Calculated properties

1. reaction of Ga(C2H5)(NH2)2 with NH3 to form Ga(NH2)3 and C2H6 in the gas phase: ωB97X-D3(BJ) Ga-N distance (new bond in the first product) 1.82 Å, Ga-N Mayer bond order (new bond in the first product) 1.15, Hirshfeld charge on the Ga in the first product 0.57 e, H-C distance (new bond in the second product) 1.10 Å, H-C Mayer bond order (new bond in the second product) 0.98